DFT results

Ca<sub>2</sub>Hg<sub>3</sub>CdO<sub>6</sub> (#164)
functional: r²SCAN
total magnetic moment per atom: 0.00 Bohr magnetons per atom

RbKCu<sub>2</sub>Te<sub>2</sub> (#8)
functional: r²SCAN
total magnetic moment per atom: 0.00 Bohr magnetons per atom

Al(NH<sub>3</sub>)PO<sub>4</sub> (#143)
functional: r2SCAN+D4
total magnetic moment per atom: 0.00 Bohr magnetons per atom

Ag6As4O13F (Cm)
functional: r²SCAN
density: 5.14 g cm⁻³
formation energy with respect to competing phases: 44 meV/atom
cohesive energy E<sub>c</sub>: 3.68 eV per atom
density of states at the Fermi level: 0.15 per eV per atom